Calculated properties

Formula & Symmetry & Functional & ΔHf [eV per atom] \\
\hline
Pt₃In₄ & Cmmm & r2SCAN & -0.5 \\